amorphous SiO2 surface with an OH density of 4.1 nm⁻², reaction O-[C5H13O2Si]* + MoF6 → O-MoF5* + [C5H13O2Si]F at a full inhibitor layer of trimethoxy(propyl)silane (bound by Si(nPr)(OMe)3 + H* → SiC5H13O2* + CH4O; 2.8 per nm²), A = 1.45 nm², P = 10 Pa by transition-state theory on r2SCAN+rVV10 (remark: not checked against measurements; an unconfirmed saddle; one patch of a glass that a learned potential made; the slab has a lower form; with estimated vibrations) → Arrhenius activation energy for reaction from the adsorbed state (400 °C) 1.33 eV, log₁₀ of the Arrhenius prefactor for the surface reaction starting from the adsorbed state, in s⁻¹, at 400 °C 12.4, log10 of the surface reaction rate constant relative to the adsorbed state, k in s⁻¹, T = 400 °C 2.4, log10 of the rate constant of the reverse reaction in s⁻¹ at 400 °C 4.9, log10 of the reactive sticking coefficient at 400 °C -11.6
clean Mo(110) surface, reaction Zr(NMe2)4 → C8H23N4Zr* + H* (by C-H scission; Zr(NMe2)4 = tetrakis(dimethylamido)zirconium), A = 1.12 nm², P = 10 Pa by transition-state theory on r2SCAN+rVV10 (remark: this method missed its lab check on sticking probabilities; crowded by its periodic images; with estimated vibrations) → Arrhenius activation energy for reaction from the adsorbed state (250 °C) 0.34 eV, log₁₀ of the Arrhenius prefactor for the surface reaction starting from the adsorbed state, in s⁻¹, at 250 °C 13.2, log10 of the surface reaction rate constant relative to the adsorbed state, k in s⁻¹, T = 250 °C 9.9, log10 of the rate constant of the reverse reaction in s⁻¹ at 250 °C -0.2, log10 of the reactive sticking coefficient at 250 °C 0.0
amorphous Al2O3 with 7.2 OH per nm², reaction [C6H6N]* + Mo(C6H6)2 → [C6H6N]Mo(C6H6)* + C6H6 at a full inhibitor layer of aniline (bound by aniline + OH* → C6H6N* + H2O; 4.5 per nm²), 1.11 nm² cell, gas at 10 Pa by transition-state theory on optB88-vdW//r2SCAN+rVV10 (remark: not checked against measurements; a higher saddle may lie on the way; from a constrained structure, not a true saddle; one patch of a glass that a learned potential made; the slab has a lower form; with estimated vibrations) → Arrhenius activation energy for reaction from the adsorbed state (250 °C) 5.38 eV, log10 of the surface reaction rate constant relative to the adsorbed state, k in s⁻¹, T = 250 °C -38.4, log10 of the rate constant of the reverse reaction in s⁻¹ at 250 °C -15.7
clean Ru(0001) surface, reaction HfCl4 → HfCl3* + Cl* at a full inhibitor layer of pyridine (bound by pyridine → pyridine*; 2.5 per nm²), A = 1.57 nm², P = 10 Pa by transition-state theory on optB88-vdW//r2SCAN+rVV10 (remark: not checked against measurements; the inhibitors move aside, over an unknown barrier; with estimated vibrations) → Arrhenius activation energy for reaction from the adsorbed state (250 °C) 0.36 eV, log10 of the surface reaction rate constant relative to the adsorbed state, k in s⁻¹, T = 250 °C 9.6, log10 of the rate constant of the reverse reaction in s⁻¹ at 250 °C 2.3, log10(r_fwd / s⁻¹) per site at 250 °C, reverse reaction neglected 4.1
bare TiN(100), reaction triazole → C2H2N3* + H* (by N-H scission, with the H going to the surface's N; triazole = 1,2,4-triazole), 1.16 nm² cell, gas at 10 Pa by transition-state theory on r2SCAN+rVV10 (remark: this method missed its lab check on sticking probabilities) → Arrhenius activation energy for reaction from the adsorbed state (250 °C) 0.13 eV, log₁₀ of the Arrhenius prefactor for the surface reaction starting from the adsorbed state, in s⁻¹, at 250 °C 12.9, log10 of the surface reaction rate constant relative to the adsorbed state, k in s⁻¹, T = 250 °C 11.6, log10 of the rate constant of the reverse reaction in s⁻¹ at 250 °C 9.4, log10(r_fwd / s⁻¹) per site at 250 °C, reverse reaction neglected 4.4
amorphous HfO2 surface with an OH density of 6.7 nm⁻², reaction [C4H10O3P]H* + Hf(NEtMe)4 → [C4H10O3P]Hf(NEtMe)3* + HNEtMe (Hf(NEtMe)4 = tetrakis(ethylmethylamido)hafnium) at a full inhibitor layer of butylphosphonic acid (bound by BuPO3H2 + OH* → PC4H10O3* + H2O; 3.3 per nm²), A = 1.19 nm², P = 10 Pa by transition-state theory on ωB97M-V//r2SCAN+rVV10 (remark: not checked against measurements; from a constrained structure, not a true saddle; one patch of a glass that a learned potential made; with estimated vibrations) → Arrhenius activation energy for reaction from the adsorbed state (250 °C) 0.51 eV, log10 of the surface reaction rate constant relative to the adsorbed state, k in s⁻¹, T = 250 °C 4.5, log10 of the rate constant of the reverse reaction in s⁻¹ at 250 °C -1.4, log10 of the reactive sticking coefficient at 250 °C -8.3
clean W(110) surface, reaction HfCp(NMe2)3 → C11H22HfN3* + H* (by C-H scission; HfCp(NMe2)3 = (cyclopentadienyl)tris(dimethylamido)hafnium) at a full inhibitor layer of pyridine (bound by pyridine → C5H4N* + ½ H2; 4.7 per nm²), less one molecule per cell,, A = 1.48 nm², P = 10 Pa by transition-state theory on optB88-vdW//r2SCAN+rVV10 (remark: not checked against measurements; the inhibitors move aside, over an unknown barrier; with estimated vibrations) → Arrhenius activation energy for reaction from the adsorbed state (250 °C) 1.15 eV, log10 of the surface reaction rate constant relative to the adsorbed state, k in s⁻¹, T = 250 °C -2.9, log10 of the reactive sticking coefficient at 250 °C -12.2
β-Si3N4(0001) with 6.0 OH and 6.0 NH per nm², carrying the product of O-H* + MoO2Br2 → O-MoO2Br* + HBr, reaction MoO2Br* + H2 → MoHO2* + HBr, 1.50 nm² cell, gas at 10 Pa by transition-state theory on optB88-vdW//r2SCAN+rVV10 (remark: not checked against measurements; the reference surface relaxed to a lower form; the slab has a lower form) → Arrhenius activation energy for reaction from the adsorbed state (250 °C) 1.44 eV, log10 of the surface reaction rate constant relative to the adsorbed state, k in s⁻¹, T = 250 °C -3.8, log10 of the rate constant of the reverse reaction in s⁻¹ at 250 °C 9.9, Arrhenius activation energy for desorption of the gaseous product at 250 °C 0.24 eV, log10 of the desorption rate constant of the gaseous product in s⁻¹ at 250 °C 12.2, log10 of the reactive sticking coefficient at 250 °C -16.9
H-terminated Si(100)-(2×1), one H per surface dimer atom, reaction Si-H* + Hf(NEtMe)4 → Si-Hf(NEtMe)3* + HNEtMe (Hf(NEtMe)4 = tetrakis(ethylmethylamido)hafnium), A = 1.18 nm², P = 10 Pa by transition-state theory on r2SCAN+rVV10 (remark: this method missed its lab check on sticking probabilities; crowded by its periodic images) → Arrhenius activation energy for reaction from the adsorbed state (250 °C) 0.56 eV, log₁₀ of the Arrhenius prefactor for the surface reaction starting from the adsorbed state, in s⁻¹, at 250 °C 12.8, log10 of the surface reaction rate constant relative to the adsorbed state, k in s⁻¹, T = 250 °C 7.4, log10 of the reactive sticking coefficient at 250 °C -6.8
hydroxylated monoclinic ZrO2 (-111) surface with a bridging OH density of 4.5 nm⁻², reaction O-H* + Ru(EtCp)2 → O-Ru(EtCp)* + EtCpH (Ru(EtCp)2 = bis(ethylcyclopentadienyl)ruthenium) at a full inhibitor layer of acetic acid (bound by AcOH + OH* → C2H3O2* + H2O; 4.5 per nm²), less one molecule per cell,, A = 1.33 nm², P = 10 Pa by transition-state theory on rev-vdW-DF2//r2SCAN+rVV10 (remark: not checked against measurements; with estimated vibrations) → Arrhenius activation energy for reaction from the adsorbed state (250 °C) 2.92 eV, log10 of the surface reaction rate constant relative to the adsorbed state, k in s⁻¹, T = 250 °C -15.6, log10 of the rate constant of the reverse reaction in s⁻¹ at 250 °C 6.1, log10 of the reactive sticking coefficient at 250 °C -26.2
Cu2O(100) with 5.6 bridging OH/nm² (model of native copper oxide), reaction Ru(tmm)(CO)3 → Ru(tmm)(CO)2* + CO (Ru(tmm)(CO)3 = tricarbonyl(trimethylenemethane)ruthenium) at a full inhibitor layer of (dimethylamino)trimethylsilane (bound by SiMe3(NMe2) + H* → SiC3H9* + C2H7N; 2.8 per nm²), less one molecule per cell,, A = 1.43 nm², P = 10 Pa by transition-state theory on HSE06-D3(BJ)//r2SCAN+rVV10 (remark: not checked against measurements; with estimated vibrations) → Arrhenius activation energy for reaction from the adsorbed state (250 °C) 2.26 eV, log10 of the surface reaction rate constant relative to the adsorbed state, k in s⁻¹, T = 250 °C -9.9, log10 of the rate constant of the reverse reaction in s⁻¹ at 250 °C 8.2, log10 of the reactive sticking coefficient at 250 °C -20.7
(2×1)-reconstructed Si0.5Ge0.5(100) with each dimer atom capped by one H, reaction Ge-H* + Hf(NMe2)4 → Ge-Hf(NMe2)3* + HNMe2 (Hf(NMe2)4 = tetrakis(dimethylamido)hafnium), A = 1.22 nm², P = 10 Pa by transition-state theory on HSE06-D3(BJ)//r2SCAN+rVV10 (remark: r2SCAN+rVV10 missed its lab check on sticking probabilities; one random arrangement of the alloy) → Arrhenius activation energy for reaction from the adsorbed state (250 °C) 0.33 eV, log10 of the surface reaction rate constant relative to the adsorbed state, k in s⁻¹, T = 250 °C 9.4, log10 of the rate constant of the reverse reaction in s⁻¹ at 250 °C 9.0, log10 of the reactive sticking coefficient at 250 °C -2.5